We ran r2SCAN+rVV10 on the V_Se (q = 0) defect (site 4 of 4) in ordered GeS0.375Se0.5Te0.125 [No. 6] (32-atom host supercell, chemical potentials taken from the elemental phases) and found that its E_form is 2.48 eV. We ran r2SCAN+rVV10 on the C_i (q = 0) defect in Fe5Hf [No. 216] (24-site supercell, μ_Fe at the Fe-rich limit) (remark: doubtful: it includes the strain energy of another functional's geometry) and found that its E_form is 1.11 eV. When the Cu_i (q = 0) defect in CuAg2Au5 [No. 12] (32-atom host supercell, chemical potentials taken from the elemental phases) is calculated with PET-MAD-S 1.6 (machine-learned potential), the E_form is 1.64 eV. When the Y_Cu (q = 0) defect (9-fold site) in ZnCu2Y [No. 62] (32-atom host supercell, chemical potentials taken from the elemental phases) is calculated with r²SCAN, the E_form is 1.76 eV. When a neutral Nb vacancy in TaNb2Si2 [P4/mbm] (30-atom cell, from the pure elements) is calculated with LDA, the E_form is 2.52 eV. We ran PBEsol on the V_Ti (q = 0) defect (site 4 of 4) in ordered TiPtGe0.25Si0.75 [No. 160] (36-atom host supercell, chemical potentials taken from the elemental phases) and found that its E_form is 4.53 eV. When the v_V (q = 0) defect in Cr3V [No. 63] (32-site supercell, μ_V at the V-rich limit) is calculated with MS-B86bl (remark: doubtful: it includes the strain energy of another functional's geometry), the E_form is 4.08 eV. When a neutral Mo vacancy in TiMoB4 [P6/mmm] (24-atom cell, from the pure elements) is calculated with r2SCAN-L, the E_form is 0.48 eV. When the C_i (q = 0) defect in Y3N2 [No. 166] (35-site supercell, μ_N at the N-rich limit) is calculated with r²SCAN, the E_form is -1.02 eV. When the V_As (q = 0) defect in Pd2SrSiAs [No. 107] (25-atom host supercell, chemical potentials taken from the elemental phases) is calculated with optPBE-vdW (remark: doubtful: it includes the strain energy of another functional's geometry), the E_form is 2.00 eV. When the V_S (q = 0) defect (6-fold site) in ordered BiSbS1.5Te1.5 [No. 12] (30-atom host supercell, chemical potentials taken from the elemental phases) is calculated with r2SCAN+D3(BJ), the E_form is 2.36 eV. We ran HSE06 on the N_i (q = 0) defect in Zn3Rh2IrZr3 [No. 157] (27-atom host supercell, chemical potentials taken from the elemental phases) (remark: doubtful: it includes the strain energy of another functional's geometry) and found that its E_form is -1.34 eV. When the V_Te (q = 0) defect (site 3 of 4) in HgCd2SeTe2 [No. 156] (36-atom host supercell, chemical potentials taken from the elemental phases) is calculated with r2SCAN+D3(BJ)+SOC (remark: doubtful: it includes the strain energy of another functional's geometry), the E_form is 1.63 eV. When a neutral Nb vacancy in NbRuAu [Cmcm] (36-atom cell, from the pure elements) is calculated with HSE06 (remark: doubtful: it includes the strain energy of another functional's geometry), the E_form is 3.13 eV. When the Ga_i (q = 0) defect in Ga2InPAs2 [No. 156] (36-atom host supercell, chemical potentials taken from the elemental phases) is calculated with r2SCAN+D4 (remark: doubtful), the E_form is 2.69 eV. When a neutral O vacancy in K2NiPbN6O12 [Fm-3] (44-atom cell, from the pure elements) is calculated with PBEsol, the E_form is 2.35 eV. We ran HSE06 on the In_Sc (q = 0) defect (site 3 of 6) in InSc6YN8 [No. 160] (48-atom host supercell, chemical potentials taken from the elemental phases) (remark: doubtful: it includes the strain energy of another functional's geometry) and found that its E_form is 4.87 eV. When the Zn_Cd (q = 0) defect (site 2 of 2) in ordered Cd0.5Zn0.5O [No. 160] (32-atom host supercell, chemical potentials taken from the elemental phases) is calculated with N12 (remark: doubtful: it includes the strain energy of another functional's geometry), the E_form is -1.08 eV. When the O_i (q = 0) defect in In2ScYN4 [No. 65] (32-atom host supercell, chemical potentials taken from the elemental phases) is calculated with r²SCAN, the E_form is 0.22 eV. We ran GAM on the V_Nb (q = 0) defect (site 1 of 3) in Nb5Ta2 [No. 139] (35-site supercell, μ_Nb at the Nb-rich limit) (remark: doubtful: it includes the strain energy of another functional's geometry) and found that its E_form is 4.44 eV. When a neutral Hf vacancy (site 2 of 3) in Hf5ZrC2N4 [P-3m1] (36-atom cell, from the pure elements) is calculated with HSE06 (remark: doubtful: it includes the strain energy of another functional's geometry), the E_form is 1.92 eV. When the V_Ga (q = 0) defect (site 1 of 3) in ordered Ga0.75Al0.25As0.5Sb0.5 [No. 1] (32-atom host supercell, chemical potentials taken from the elemental phases) is calculated with PBEsol, the E_form is 2.57 eV. When a neutral N interstitial in TiVGe [I4/mmm] (30-atom cell, from the pure elements) is calculated with TPSS (remark: doubtful: it includes the strain energy of another functional's geometry), the E_form is -2.25 eV. We ran r2SCAN+SOC on the Ga_Cu (q = 0) defect (next to 8 Cu and 4 Ga) in Ga2Cu5Au [No. 139] (32-atom host supercell, chemical potentials taken from the elemental phases) (remark: doubtful: it includes the strain energy of another functional's geometry) and found that its E_form is 0.03 eV.